Computed values

[r2SCAN+rVV10] CdCaRb2Br6 in No. 14: minimum Cd–Br interatomic distance = 2.76 Å, minimum Ca–Br interatomic distance = 2.86 Å, minimum Rb–Br interatomic distance = 3.41 Å
[r2SCAN+rVV10] C10H9N3O2S in P-1: minimum H–N interatomic distance = 1.06 Å, minimum C–H interatomic distance = 1.08 Å, minimum C–N interatomic distance = 1.33 Å, shortest C–C distance = 1.39 Å, minimum O–S interatomic distance = 1.44 Å
[r2SCAN] AlZn2Mg5 in No. 194: minimum Zn–Al interatomic distance = 2.53 Å, minimum Mg–Al interatomic distance = 2.69 Å, minimum Mg–Zn interatomic distance = 2.73 Å
[r2SCAN] AlZn4Mg in No. 216: shortest Zn–Zn distance = 2.55 Å, minimum Mg–Zn interatomic distance = 2.99 Å, minimum Zn–Al interatomic distance = 2.99 Å
[r2SCAN] MgRu2Si2 in I4/mmm: minimum Ru–Si interatomic distance = 2.34 Å, minimum Mg–Ru interatomic distance = 3.09 Å
[r2SCAN+U+rVV10] Mn5CoO12 in No. 12: minimum Co–O interatomic distance = 1.89 Å, minimum Mn–O interatomic distance = 1.90 Å
[r2SCAN] La2Mg4RhPt in Amm2: minimum Mg–Rh interatomic distance = 2.75 Å, minimum La–Rh interatomic distance = 2.76 Å, minimum Mg–Pt interatomic distance = 2.80 Å, minimum La–Pt interatomic distance = 2.96 Å
[r2SCAN+rVV10] Tl2LiGeCl5 in No. 36: minimum Li–Cl interatomic distance = 2.32 Å, minimum Ge–Cl interatomic distance = 2.39 Å, minimum Tl–Cl interatomic distance = 3.06 Å
[r2SCAN] RuAlLi4O6 in No. 5: minimum Al–O interatomic distance = 1.91 Å, minimum Ru–O interatomic distance = 1.95 Å, minimum Li–O interatomic distance = 2.02 Å
[r2SCAN+rVV10] TcBr4 in No. 61: minimum Tc–Br interatomic distance = 2.40 Å
[r2SCAN] Ga3MnNb2 in No. 166: minimum Mn–Ga interatomic distance = 2.51 Å, minimum Nb–Ga interatomic distance = 2.94 Å
[r2SCAN] BaMgAu2Zn in I-4m2: minimum Au–Zn interatomic distance = 2.71 Å, minimum Mg–Au interatomic distance = 2.71 Å, minimum Ba–Au interatomic distance = 3.45 Å
[r2SCAN+rVV10] NpTlRb2Br6 in No. 14: minimum Np–Br interatomic distance = 2.88 Å, minimum Tl–Br interatomic distance = 3.22 Å, minimum Rb–Br interatomic distance = 3.38 Å
[r2SCAN+U+rVV10] MoBrCl3 in No. 2: minimum Mo–Cl interatomic distance = 2.31 Å, minimum Mo–Br interatomic distance = 2.59 Å
[r2SCAN] CrCu3Li4O8 in No. 166: minimum Cr–O interatomic distance = 1.96 Å, minimum Cu–O interatomic distance = 2.00 Å, minimum Li–O interatomic distance = 2.10 Å
[r2SCAN] Al8Ni4Hf in No. 139: minimum Ni–Al interatomic distance = 2.46 Å, minimum Hf–Al interatomic distance = 2.86 Å